First-principles data

Q: What does PBEsol give for the lanthanum nickel aluminum germanide La$_{2}$Ni$_{3}$AlGe$_{4}$ (space group #21)?
A: The density of states N(E) averaged over approximately E$_{F}$ ± 0.4 eV is 0.428 states/eV per atom.

Q: What does PBEsol give for a neutral P antisite on the Nb site (PNb) (site 3 of 3) in Ta$_{2}$Nb$_{4}$As$_{3}$P$_{3}$ (space group #5) (36-atom supercell, elemental reference states)?
A: The defect formation energy is 3.77 eV.

Task: estimate the HSE06 result for a (010)-oriented surface of barium palladium chloride BaPdCl$_{4}$ (space group #60) (6.2 Å thick).
Answer: mean nearest-neighbour distance 2.438 Å, geometric slab thickness excluding atomic radii 4.130 Å and minimum nearest-neighbour distance 2.314 Å

Task: estimate the PBEsol result for a (110)-oriented surface of Ta-Nb-Al compound TaNb$_{2}$Al (space group #123) (9.5 Å thick).
Answer: specific surface energy 2.32 J/m2